BiSb (R-3m): theory against experiment

### Density
| source | value | notes |
|---|---|---|
| experiment | 8.392 g/cm³ | 284.15 K, specific gravity of Bi-Sb alloy |
| r2SCAN+D4 | 7.92 g/cm³ | calculated |
| DFT (r2SCAN) | 8 g/cm³ | calculated |
| r2SCAN+rVV10 | 8.27 g/cm³ | calculated |